- aqueous Ti(OH)3-OTi(OH)3 + H2SO4 reaction (Ti–O cleavage, TiO2 cluster model), with 3 extra waters treated explicitly, 1 mol L⁻¹ preassembled etchant, metal first coordinates the incoming group: LC-ωPBE-D3(BJ)/SMD//B3LYP-D4 (remark: this method missed its lab check; a lower path may exist; the metal has fewer neighbors than in many solids, so may react far more easily than its film; the metal may hold too few waters; ωB97M-V's barriers on metals are below measured ones; forms with a further bridge, which can be much lower, were left out) activation free energy at 25 °C (largest rise from the reactants or any earlier minimum) 39.0 kJ mol⁻¹, decadic logarithm of the Eyring–Polanyi rate per bond in s⁻¹ at 25 °C with the pre-formed etchant complex at 1 mol dm⁻³ 6.0